- Nb2PtAl3 in P63/mmc: r²SCAN DOS at E_F with SOC 0.23 per eV per atom, atomization energy per atom with SOC 5.54 eV/atom
- NaTl3Pa2S6 in C2/m: r2SCAN+rVV10 DOS at E_F with SOC 0.44 per eV per atom
- MnAg3Au12 in P4/mmm: r²SCAN DOS at E_F with SOC 0.29 per eV per atom
- Mg3HfZn4 in I4/mmm: r²SCAN DOS at E_F with SOC 0.34 per eV per atom, atomization energy per atom with SOC 2.25 eV/atom
- double perovskite Sr2FeIrO6 in C2/m: r2SCAN+U DOS at E_F with SOC 0.25 per eV per atom
- MgIn2Sn3 in Cmmm: r²SCAN DOS at E_F with SOC 0.44 per eV per atom
- Y6AlSb2 in P-62m: r2SCAN+rVV10 DOS at E_F with SOC 0.70 per eV per atom
- YAgAu in P4/mmm: r²SCAN DOS at E_F with SOC 0.36 per eV per atom
- Ca2MgSnN in P4/mmm: r²SCAN DOS at E_F with SOC 0.36 per eV per atom
- Ti2RuPt in P4/mmm: r²SCAN DOS at E_F with SOC 1.03 per eV per atom, atomization energy per atom with SOC 5.95 eV/atom
- Sr2Rh4InSb3 in P-4m2: r²SCAN DOS at E_F with SOC 0.60 per eV per atom
- LaY2Sb in Cmcm: r2SCAN+rVV10 DOS at E_F with SOC 0.69 per eV per atom
- Sr2Ca3Pt4 in P21/c: r²SCAN DOS at E_F with SOC 0.36 per eV per atom
- ordered In3.75Ga0.25Sn in P4/mmm: r²SCAN DOS at E_F with SOC 0.37 per eV per atom
- Th3Co3Sb4 in I-43d: r²SCAN DOS at E_F with SOC 0.85 per eV per atom
- BaSn2 in P63/mmc: r²SCAN DOS at E_F with SOC 0.09 per eV per atom
- ZrAuB in Cmcm: r²SCAN DOS at E_F with SOC 0.25 per eV per atom
- AgSb5 in Cmmm: r2SCAN+rVV10 DOS at E_F with SOC 0.38 per eV per atom
- Sr2NiBiN in P4/mmm: r²SCAN DOS at E_F with SOC 0.35 per eV per atom
- TaNiAs2 in P-3m1: r²SCAN DOS at E_F with SOC 0.50 per eV per atom
- Ta3Al5 in Cmmm: r²SCAN DOS at E_F with SOC 0.39 per eV per atom, atomization energy per atom with SOC 5.33 eV/atom
- Sr3CaSb2 in Ibam: r2SCAN+rVV10 DOS at E_F with SOC 0.10 per eV per atom
- ordered Cs0.5Rb1.5NpTe3 in C2/m: r2SCAN+rVV10 DOS at E_F with SOC 0.21 per eV per atom
- Ba3Ga2Sn4 in C2/m: r²SCAN DOS at E_F with SOC 0.13 per eV per atom